1. Pt6GeSi2 [P-62m], +2% biaxial strain in the (0001) plane, other dimensions held: PET-OMat-S (machine-learned potential) total energy per atom referenced to zero strain 13.13 meV per atom, average in-plane normal stress (+ tensile, − compressive) 6.921 GPa
2. Ag$_3$Cu$_3$Sn$_2$ [Pm, No. 6], (001) in-plane biaxial strain of +3%: GGA-PBEsol (remark: doubtful) total energy per atom referenced to zero strain 13.75 meV per atom
3. Y$_2$ScAlO$_6$ [P-6m2, No. 187], (0001) in-plane biaxial strain of -0.5%: r²SCAN total energy per atom referenced to zero strain 0.534 meV per atom, average in-plane normal stress (+ tensile, − compressive) -1.366 GPa
4. ordered HgS$_{0.75}$Te$_{0.25}$ [I-42m, No. 121], under biaxial strain of +2.4% in the (001) plane, other dimensions fixed: PET-MAD-S 1.6 (machine-learned potential) total energy per atom referenced to zero strain 9.775 meV per atom, average in-plane normal stress (+ tensile, − compressive) 2.201 GPa
5. GeSi2O6 [C2], -1.5% uniaxial strain along [001]: GGA-PBE total energy per atom referenced to zero strain 0.983 meV per atom, longitudinal stress in uniaxial tension (+) or compression (−) -1.292 GPa
6. cubic barium ruthenate, strained +2.25% in shear between [110] and [001]: GGA-PBE (remark: doubtful) total energy per atom referenced to zero strain 1.843 meV per atom, shear stress τ 1.940 GPa
7. MoS2, sheet, -1% uniaxial strain along a shortest lattice vector: PET-OMAD-S (machine-learned potential) total energy per atom referenced to zero strain 1.059 meV per atom, uniaxial stress (tension positive) -1.177 N/m
8. magnesium oxide (MgO), (001) in-plane biaxial strain of +1.6%: SevenNet-0 (machine-learned potential) total energy per atom referenced to zero strain 3.551 meV per atom, average in-plane normal stress (+ tensile, − compressive) 3.609 GPa
9. BaPbTi$_2$O$_6$ [P4/mmm, No. 123], (001) in-plane biaxial strain of -2.25%: GGA-PBEsol total energy per atom referenced to zero strain 14.94 meV per atom, average in-plane normal stress (+ tensile, − compressive) -8.878 GPa
10. MoCo2B4 [Immm], +3% biaxial strain in the (010) plane, other dimensions held: PET-MAD-S 1.6 (machine-learned potential) total energy per atom referenced to zero strain 29.82 meV per atom, average in-plane normal stress (+ tensile, − compressive) 18.55 GPa
11. rock-salt silver chloride, (001) in-plane biaxial strain of +2%: r2SCAN+D3(BJ) total energy per atom referenced to zero strain 3.244 meV per atom, average in-plane normal stress (+ tensile, − compressive) 1.272 GPa
12. PbSnAs$_2$ [R3m, No. 160], (0001) in-plane biaxial strain of +1.6%: PBE+D3(BJ) total energy per atom referenced to zero strain 3.468 meV per atom, average in-plane normal stress (+ tensile, − compressive) 1.072 GPa
13. AuInO$_2$ [P6$_3$/mmc, No. 194], uniaxial strain ε = +2.4% along [11-20]: PET-OMat-S (machine-learned potential) total energy per atom referenced to zero strain 2.860 meV per atom, longitudinal stress in uniaxial tension (+) or compression (−) 2.473 GPa
14. Pb2NbTiO6 [P4/mmm], +1.2% biaxial strain in the (110) plane: LDA total energy per atom referenced to zero strain 2.820 meV per atom, average in-plane normal stress (+ tensile, − compressive) 3.349 GPa
15. ordered GaP$_{0.875}$As$_{0.125}$ [R3, No. 146], (0001) in-plane biaxial strain of -1%: GGA-PBEsol total energy per atom referenced to zero strain 2.269 meV per atom, average in-plane normal stress (+ tensile, − compressive) -1.814 GPa
16. Mo$_4$SSe$_6$Te [Pm, No. 6], +4.5% strain along the [010] axis, no transverse cell relaxation: SevenNet-l3i5+D3(BJ) (machine-learned potential) total energy per atom referenced to zero strain 15.87 meV per atom, longitudinal stress in uniaxial tension (+) or compression (−) 5.387 GPa
17. CdAl$_4$O$_7$ [C2/c, No. 15], uniaxial strain ε = -1.2% along [100]: r²SCAN total energy per atom referenced to zero strain 0.834 meV per atom, longitudinal stress in uniaxial tension (+) or compression (−) -1.707 GPa
18. MgAl2O4 spinel [Fd-3m], -1% biaxial strain in the (001) plane: PBEsol+D3 total energy per atom referenced to zero strain 1.308 meV per atom, average in-plane normal stress (+ tensile, − compressive) -2.295 GPa
19. BaSrZr2O6 [Amm2], +2.4% biaxial strain in the (001) plane: SevenNet-0 (machine-learned potential) total energy per atom referenced to zero strain 14.66 meV per atom, average in-plane normal stress (+ tensile, − compressive) 6.255 GPa
20. TiTaMo6 [P4/mmm], +1% uniaxial strain along [100]: EAM (force field) total energy per atom referenced to zero strain 1.360 meV per atom, longitudinal stress in uniaxial tension (+) or compression (−) 2.753 GPa
21. Zr$_2$FeSe$_2$S$_2$ [Cm, No. 8], (001) in-plane biaxial strain of +0.5%: SevenNet-l3i5+D3(BJ) (machine-learned potential) total energy per atom referenced to zero strain 0.408 meV per atom, average in-plane normal stress (+ tensile, − compressive) 0.657 GPa
22. Al$_6$Ga$_2$P$_7$N [Cm, No. 8], strained +3% in shear between [001] and [010]: GGA-PBE total energy per atom referenced to zero strain 2.252 meV per atom, shear stress τ 1.245 GPa
23. BaMgTe$_2$O$_7$ [Ama2, No. 40], uniaxial strain ε = -1.5% along [100]: r²SCAN total energy per atom referenced to zero strain 2.111 meV per atom, longitudinal stress in uniaxial tension (+) or compression (−) -3.069 GPa
24. AlBN$_2$ [P3m1, No. 156], (0001) in-plane biaxial strain of +1.5%: PW91 total energy per atom referenced to zero strain 6.148 meV per atom, average in-plane normal stress (+ tensile, − compressive) 7.633 GPa